DFT results

(112) Cs4SSe3Te2 surface (space group P1, triclinic)
functional: r2SCAN+rVV10
surface energy γ: 0.31 J/m^2

(001) NiPdS3 surface (space group P21/m, monoclinic), nonmagnetic calculation
functional: r2SCAN+rVV10
surface energy γ: 0.15 J/m^2